compound, method, Mo-O distance in the transition state (breaking bond) [Å], magnitude of the transition state's imaginary frequency (rigid slab) [cm-1], net Bader charge on the adsorbate in the transition state [e], zero-point correction to the forward barrier [eV]
Mo(OH)F4(a) → MoF4(a) + OH(a) on the molybdenum (110) surface, rev-vdW-DF2, 2.66, 124, -1.68, -0.04